Computed values

Compound, Symmetry, Case, Theory, Remark, Result
HfSiC2, "R3m, No. 160", -, PET-OMAD-S (machine-learned potential), without LO-TO splitting, highest phonon wavenumber at q = 0 (without LO–TO splitting) 771 cm^-1
SrZn2Ge2, "I4/mmm, No. 139", under biaxial strain of +2% in the (001) plane, r2SCAN meta-GGA, -, average volume per atom 20.8 Å^3/atom
boron phosphide, "P-6m2, No. 187", -, GGA-PBEsol, -, DOS within ~0.2 eV of EF 0.300 states/eV per atom; mean carrier speed at the Fermi energy 15.04 10⁵ m/s; E − EZB 1221 meV atom⁻¹
GeBi2S2Te2, I-4m2, -, GGA-PBE, doubtful: it includes the strain energy of another functional's geometry, E_f -0.07 eV/atom